We ran an optimally tuned hybrid (PBE-based) on O5PSb (No. 15) and found that its tuned share of exact exchange at short range is 27.7 % and its spread of the Wannier function that it's tuned on is 0.82 Å².
When Ba2O5Y2 (No. 12) is calculated with an optimally tuned hybrid (PBE-based), the tuned share of exact exchange at short range is 23.4 % and the spread of the Wannier function that it's tuned on is 1.79 Å².
We ran an optimally tuned hybrid (PBE-based) on LaS6Y3 (No. 11) and found that its tuned share of exact exchange at short range is 28.7 % and its spread of the Wannier function that it's tuned on is 2.52 Å².
When chalcopyrite GaLiTe2 is calculated with an optimally tuned hybrid (PBE-based), the tuned share of exact exchange at short range is 35.0 % and the spread of the Wannier function that it's tuned on is 2.89 Å².
When monoclinic CrO4Sr is calculated with an optimally tuned hybrid (PBE-based), the tuned share of exact exchange at short range is 20.7 % and the spread of the Wannier function that it's tuned on is 1.07 Å².
When BCu2GaS4 (No. 82) is calculated with an optimally tuned hybrid (PBE-based), the tuned share of exact exchange at short range is 24.3 % and the spread of the Wannier function that it's tuned on is 4.40 Å².
When CaF6Pt (No. 148) is calculated with an optimally tuned hybrid (PBE-based), the tuned share of exact exchange at short range is 41.7 % and the spread of the Wannier function that it's tuned on is 2.43 Å².
We ran an optimally tuned hybrid (PBE-based) on AsO5V (No. 14) and found that its tuned share of exact exchange at short range is 25.6 % and its spread of the Wannier function that it's tuned on is 1.72 Å².
When KSbZn (No. 194) is calculated with an optimally tuned hybrid (PBE-based), the tuned share of exact exchange at short range is 31.2 % and the spread of the Wannier function that it's tuned on is 4.41 Å².
When Cu2BeSnS4 (I-4) is calculated with an optimally tuned hybrid (PBE-based), the tuned share of exact exchange at short range is 24.0 % and the spread of the Wannier function that it's tuned on is 4.12 Å².
We ran an optimally tuned hybrid (PBE-based) on delafossite CuInO2 and found that its tuned share of exact exchange at short range is 26.8 % and its spread of the Wannier function that it's tuned on is 1.09 Å².
When Ga2SiTe (No. 122) is calculated with an optimally tuned hybrid (PBE-based), the tuned share of exact exchange at short range is 23.2 % and the spread of the Wannier function that it's tuned on is 2.76 Å².
When O5Y2Zr (No. 36) is calculated with an optimally tuned hybrid (PBE-based), the tuned share of exact exchange at short range is 27.6 % and the spread of the Wannier function that it's tuned on is 1.20 Å².
When beta-BiO4Ta is calculated with an optimally tuned hybrid (PBE-based), the tuned share of exact exchange at short range is 22.6 % and the spread of the Wannier function that it's tuned on is 1.16 Å².
We ran an optimally tuned hybrid (PBE-based) on Ba2O7Ta2 (No. 63) and found that its tuned share of exact exchange at short range is 24.9 % and its spread of the Wannier function that it's tuned on is 1.43 Å².
When Ag2HgGeTeS3 (Cm) is calculated with an optimally tuned hybrid (PBE-based), the tuned share of exact exchange at short range is 28.5 % and the spread of the Wannier function that it's tuned on is 2.97 Å².
When double perovskite Ba2InO6Ta is calculated with an optimally tuned hybrid (PBE-based), the tuned share of exact exchange at short range is 23.7 % and the spread of the Wannier function that it's tuned on is 1.45 Å².
When Mg2CdSeS2 (Cmc21) is calculated with an optimally tuned hybrid (PBE-based), the tuned share of exact exchange at short range is 37.3 % and the spread of the Wannier function that it's tuned on is 2.62 Å².
When Rb2Sn2Te3 (No. 15) is calculated with an optimally tuned hybrid (PBE-based), the tuned share of exact exchange at short range is 28.1 % and the spread of the Wannier function that it's tuned on is 3.61 Å².
When KSn3As3 (Pnma) is calculated with an optimally tuned hybrid (PBE-based), the tuned share of exact exchange at short range is 22.4 % and the spread of the Wannier function that it's tuned on is 5.91 Å².
We ran an optimally tuned hybrid (PBE-based) on PSbSnZn (No. 9) and found that its tuned share of exact exchange at short range is 23.9 % and its spread of the Wannier function that it's tuned on is 4.89 Å².
We ran an optimally tuned hybrid (PBE-based) on CuZn2InSe4 (I-42m) and found that its tuned share of exact exchange at short range is 32.3 % and its spread of the Wannier function that it's tuned on is 2.84 Å².
We ran an optimally tuned hybrid (PBE-based) on N5Rb3W2 (No. 80) and found that its tuned share of exact exchange at short range is 15.9 % and its spread of the Wannier function that it's tuned on is 2.10 Å².
We ran an optimally tuned hybrid (PBE-based) on AgGaMg2Te4 (No. 121) and found that its tuned share of exact exchange at short range is 37.0 % and its spread of the Wannier function that it's tuned on is 3.10 Å².
When CaGa4O7 (No. 15) is calculated with an optimally tuned hybrid (PBE-based), the tuned share of exact exchange at short range is 29.3 % and the spread of the Wannier function that it's tuned on is 1.00 Å².
When Na2ZnGeO4 (Pc) is calculated with an optimally tuned hybrid (PBE-based), the tuned share of exact exchange at short range is 31.0 % and the spread of the Wannier function that it's tuned on is 0.90 Å².
When double perovskite Ca2MgO6W is calculated with an optimally tuned hybrid (PBE-based), the tuned share of exact exchange at short range is 25.6 % and the spread of the Wannier function that it's tuned on is 1.15 Å².
We ran an optimally tuned hybrid (PBE-based) on Na4S8Sn3 (No. 15) and found that its tuned share of exact exchange at short range is 35.5 % and its spread of the Wannier function that it's tuned on is 2.07 Å².
When AlGa2Te3 (No. 12) is calculated with an optimally tuned hybrid (PBE-based), the tuned share of exact exchange at short range is 29.2 % and the spread of the Wannier function that it's tuned on is 3.44 Å².
We ran an optimally tuned hybrid (PBE-based) on La8O26PbSi6Sr (No. 143) and found that its tuned share of exact exchange at short range is 25.2 % and its spread of the Wannier function that it's tuned on is 1.24 Å².
When Ag4HgGe2S7 (Cc) is calculated with an optimally tuned hybrid (PBE-based), the tuned share of exact exchange at short range is 27.7 % and the spread of the Wannier function that it's tuned on is 2.33 Å².
When BiCa2O6V (No. 36) is calculated with an optimally tuned hybrid (PBE-based), the tuned share of exact exchange at short range is 22.3 % and the spread of the Wannier function that it's tuned on is 1.09 Å².